| Compound | Symmetry | Method | VB spin splitting [meV] | Valence-band linear Rashba/Dresselhaus spin-splitting coefficient [eV Å] | Spin splitting ΔCB [meV] | Coefficient α of the linear-in-k spin splitting in the conduction band [eV Å] |
|---|---|---|---|---|---|---|
| B4Ba5F2O10 | C2/c | r2SCAN + SOC | 0.00 | 0.00 | 0.00 | 0.00 |